DFT results

ωB97M-V/SMD//B3LYP-D4 run on transition state 1 in the aqueous-phase Hf–O scission of the HfO2 model cluster Hf(OH)3-OHf(OH)3 by H3PO4, 4 further explicit waters, etchant at 1 mol/L, a path on which the metal first binds the new group; at this point: Hf-O forms finished: Wiberg index of the scissile Hf–O bond to the leaving group = 0.56, intrinsic atomic orbital partial charge on the central hafnium atom = 1.77 e, IAO partial charge of the leaving oxygen atom = -0.79 e, WBI(Hf–O, forming) = 0.09